{"formula": "Nb₆SnSb", "sg": "Pm3̄, no. 200", "xc": "PET-OMAD, quasi-harmonic to first order (on a structure that the potential relaxed and DFT didn't)", "α_L (directional avg., 300 K, ML potential) [ppm/K]": 8.5, "average linear CTE (300–1000 K, MLIP) [ppm/K]": 8.8, "Grüneisen parameter γ at 300 K (MLIP)": 1.86, "MLIP-predicted coefficient of thermal expansion α_a at 300 K [ppm/K]": 8.5, "MLIP-predicted axial thermal expansion coefficient α_b at 300 K [ppm/K]": 8.5, "coefficient of linear thermal expansion parallel to c at 300 K (machine learning force field) [ppm/K]": 8.5}
{"formula": "Tm₄IrHg₃", "sg": "P4/mmm, no. 123", "xc": "a learned potential, quasi-harmonic to first order, on a structure that the potential relaxed and DFT didn't", "α_L (directional avg., 300 K, ML potential) [ppm/K]": 13.4, "average linear CTE (300–1000 K, MLIP) [ppm/K]": 13.5, "Grüneisen parameter γ at 300 K (MLIP)": 1.97, "thermal pressure coefficient αK_T at 300 K (MLIP) [MPa/K]": 3.60, "MLIP-predicted coefficient of thermal expansion α_a at 300 K [ppm/K]": 14.9, "MLIP-predicted axial thermal expansion coefficient α_b at 300 K [ppm/K]": 14.9}